Calculated properties

| crystal | symmetry | system | method | remark | result |
|---|---|---|---|---|---|
| HfO2 | Pca21 | Ta substitutional on Hf, overall spin moment 0 μB when the defect charge is +1, 1 μB when it is 0 | HSE06 | - | (+1/0) defect level above the top of the valence band 4.67 eV; (+1/0) defect level below the bottom of the conduction band 1.41 eV |
| clean (110) surface of molybdenum | - | reaction [C4H9S]* + SiH3(NiPr2) → NiPr2* + [C4H9S]SiH3 (SiH3(NiPr2) = (diisopropylamino)silane) at a full inhibitor layer of butanethiol (bound by BuSH → C4H9S* + ½ H2; 5.9 per nm²), less one molecule per cell,, surface cell area 1.54 nm² | optB88-vdW//r²SCAN+rVV10 | not checked against measurements; from a constrained structure, not a true saddle | transition-state energy relative to the separated reactants 3.63 eV; energy barrier with respect to the adsorbed state 4.28 eV |
| bare Si(001) slab with the (2×1) reconstruction | - | band of the Si-O stretch of OH bonded to Si (mixed with the bend of OH bonded to Si; the lower in wavenumber of 2 such; one mode per cell) at the reacting site after the step H2O(g) → OH* + H* (at the two atoms of one dimer (bare Si and bare Si)), 2.4 nm² surface cell | rev-vdW-DF2 | the product may have lower forms | harmonic vibrational frequency 773 cm⁻¹ |
| a free-standing (111) film of 5 cation layers cut from polar orthorhombic (Pca21) ZrO2 | - | polar axis c, at -3% biaxial strain, bare, faces named by its polarization as cut | r²SCAN+rVV10 | not checked against measurements; the film left that phase as it relaxed, and what it became depends on the search | average bond length of 3-fold coordinated O at the negative polar surface 2.20 angstrom; mean Bader charge on O atoms coordinated to 3 cations on the negatively poled surface -1.34 e; average bond length of 4-fold coordinated O at the negative polar surface 2.19 angstrom; mean Bader charge on O atoms coordinated to 4 cations on the negatively poled surface -1.34 e |
| gaseous Mo(NtBu)2(NMe2) | - | name: bis(tert-butylimido)(dimethylamido)molybdenum | PBE0-D3(BJ)//ωB97X-D3(BJ) | not checked against measurements | vertical IE 6.76 eV; adiabatic ionization potential 6.28 eV; E(neutral) − E(anion) with both at the neutral equilibrium geometry 0.76 eV; EA (adiabatic) 0.99 eV; E(neutral) − E(anion) at the anion's equilibrium geometry 0.98 eV |
| TiAl3 | I4/mmm | V_Ti–C complex, C neighbors: 4 Al + 1 Ti, incl. vacancy formation energy, μ(C) = μ(diamond), μ(Ti) = μ(elemental Ti) | r2SCAN | not checked against measurements; a site further from the vacancy may bind it more | solution energy without ZPE correction 3.45 eV |
| adsorbed SiF2 on Si–Ti-terminated C54-TiSi2(131) (lattice constants ordered a < b < c) | - | - | r²SCAN+rVV10//rev-vdW-DF2 | the same calculation in rev-vdW-DF2 missed its lab check | ΔE_ads (negative for stable adsorption) -2.98 eV; formation energy taking HF(g), SiH4(g) and H2(g) as reference states -3.84 eV |
| perovskite modification of KTaO3 | - | Amm2 phase, (001) film biaxially strained by +3%, pseudocubic setting with a ≤ b | PBEsol | the same calculation in PBEsol on the r2SCAN+rVV10 structure missed its lab check | high-frequency dielectric constant along a 4.75; high-frequency relative permittivity ε∞ in the b direction 4.75; optical dielectric constant along the c axis 5.10 |
| loss of CF3 from Ta(CF3)F4 to give TaF4 in the gas phase | - | - | ωB97M-V//ωB97X-D3(BJ) | not checked against measurements | dissociation energy at 0 K 2.77 eV |
| dissociative electron attachment to gas-phase NiF(OH) forming OH⁻ and NiF | - | - | ωB97M-V//ωB97X-D3(BJ) | not checked against measurements | Eth (thermochemical, 0 K) 2.34 eV |
| tetragonal PdO | - | - | RPBE//rev-vdW-DF2 | not checked against measurements; counts from a falsely ferromagnetic state of an element | Gf at 200 °C vs. solid Pd and O2 gas at 1 bar (harmonic) -0.074 eV per atom; Gf at 300 °C vs. solid Pd and O2 gas at 1 bar (harmonic) -0.026 eV per atom; Gf at 400 °C vs. solid Pd and O2 gas at 1 bar (harmonic) 0.023 eV per atom |
| reaction Ru(dmbd)(CO)3* + O* → Ru(CH3C(CH)C(CH2)CH3)(CO)3* + OH* on Ru(0001) precovered with 7.5 O per nm² | - | 1.59 nm² cell, dmbd: 2,3-dimethylbutadiene | harmonic transition-state theory on optB88-vdW//rev-vdW-DF2 | the same calculation in rev-vdW-DF2 missed its lab check on clean surfaces' barriers; an adsorbed state may be short-lived; may be too fast, as any rise to the separated fragments isn't counted | log10 of the forward rate coefficient in s⁻¹ per surface site at 200 °C, for unit coverages of the reactants 0.1; log10 of the forward rate coefficient in s⁻¹ per surface site at 300 °C, for unit coverages of the reactants 2.5; log10 of the forward rate coefficient in s⁻¹ per surface site at 400 °C, for unit coverages of the reactants 4.2 |